Q: What does DFT (PBEsol) give for the band of the scissor of CH2 bonded to C and three Ru (2 modes per cell) at the reacting site after the step ZnEt* → Zn* + Et* (earlier: ZnEt2 dissociates at its bond to Et) on uncovered (0001) face of ruthenium (cell area 1.0 nm²) (remark: such values missed their lab check in r2SCAN+rVV10; the product may have lower forms)?
A: The mean harmonic wavenumber weighted by IR intensity is 1073 1/cm.

Task: estimate the DFT (PBEsol) result for the band of the bend of OH bonded to Si (mixed with the Si-O stretch of OH bonded to Si; motion of the slab's own bonds; the highest in wavenumber of 3 such; one mode per cell) at the reacting site before the step O-H* + O-MoOCl3* → (O)2MoOCl2* + HCl (earlier: MoOCl4 binds at O-H and loses Cl as HCl) on amorphous SiO2 with 4.1 OH per nm² (1.5 nm² cell) (remark: such values missed their lab check in r2SCAN+rVV10; one small patch, and a learned potential made the glass).
Answer: harmonic wavenumber 968 1/cm

Task: estimate the r²SCAN+rVV10 result for the band of the bend of CH bonded to two C (mixed with the C-C stretch of CH bonded to two C; bend of CH bonded to two C and Si; the 4th highest in wavenumber of 7 such; one mode per cell) at the reacting site after the step Si-H* + CoCp2 → Si-C5H5* + CoH(C5H5) on 2×1-reconstructed (100) face of silicon with one hydrogen atom chemisorbed on every dimer atom (cell area 1.2 nm²) (remark: the product may have lower forms).
Answer: harmonic wavenumber 978 1/cm and harmonic wavenumber with deuterium substituted for hydrogen 772 1/cm

Task: estimate the DFT (PBEsol) result for the band of the Hf-Cl stretch of Cl bonded to Hf (the lower in wavenumber of 2 such; one mode per cell) at the reacting site after the step O-HfCl3* + H2O → O-HfCl2(OH)* + HCl (earlier: HfCl4 binds at O-H and loses Cl as HCl) on a-HfO2 surface at a coverage of 6.7 OH/nm² (cell area 1.2 nm²) (remark: such values missed their lab check in r2SCAN+rVV10; one small patch, and a learned potential made the glass; the product may have lower forms; less sure, as it couples to atoms that were held).
Answer: harmonic wavenumber 304 1/cm

Q: What does rev-vdW-DF2 give for the band of the N-H stretch of hydrogen-bonded NH2 bonded to Si (the lower in wavenumber of 2 such; one mode per cell) at the reacting site after the step N-Hf(NH2)(NMe2)2* + NH3 → N-Hf(NH2)2(NMe2)* + HNMe2 (earlier: Hf(NMe2)4 binds at N-H and loses NMe2 as HNMe2, then NH3 replaces the grafted group's NMe2 with NH2, releasing HNMe2) on NH2/NH-terminated β-Si3N4(0001) (6.0 NH2 nm⁻², 6.0 NH nm⁻²) (cell area 1.5 nm²) (remark: such values missed their lab check in r2SCAN+rVV10; the product may have lower forms)?
A: The harmonic wavenumber is 3248 1/cm.

Q: What does RPBE at r²SCAN's lattice give for a pair made of C replacing N and B replacing Al (C_N–B_Al) in w-AlN (charge -1, Cs symmetry, local vibrational mode: the only one, shared by the defect's B and C) (remark: may lie within the host's longitudinal optical band)?
A: The harmonic wavenumber is 925 1/cm.

Task: estimate the rev-vdW-DF2 result for the band of the antisymmetric Al-C stretch of CH3 bonded to Al (mixed with the skeletal bend at Al bonded to two C and two O; one mode per cell) at the reacting site before the step AlMe2* → AlMe* + Me* (earlier: AlMe3 monomer dissociates at its bond to Me) on bare amorphous InGaZnO4 (cell area 1.2 nm²) (remark: such values missed their lab check in r2SCAN+rVV10; one small patch, and a learned potential made the glass).
Answer: harmonic wavenumber 654 1/cm

Task: estimate the DFT (r2SCAN) result for a pair made of Te replacing As and N replacing As (Te_As–N_As) in zinc blende GaAs (charge +1, Cs symmetry, local vibrational mode: the 3rd highest of 3).
Answer: harmonic wavenumber 440 1/cm, harmonic wavenumber for a supercell of 64 lattice sites with single-k-point sampling 435 1/cm and harmonic vibrational frequency with the defect's ¹⁴N replaced by ¹⁵N 426 1/cm